Calculated properties

short-circuited TiN(111)/Pca2_1-Hf0.5Zr0.5O2(001)/TiN(111) heterostructure with each electrode terminated by its Ti plane, 8 cation planes thick, ordered alloy, rock-salt TiN strained to fit the film, single domain, polarization counted from cubic fluorite, with Ga in place of all the outermost cations and 1/2 O removed for each outermost cation at its top interface, at the bottom electrode by RPBE on r2SCAN+rVV10 geometries (remark: the same calculation in r2SCAN+rVV10 missed its lab check; an interface reacted; includes any change in the interface's bonding) => switching-induced shift of the electron injection barrier (P away from minus toward the electrode) 0.58 eV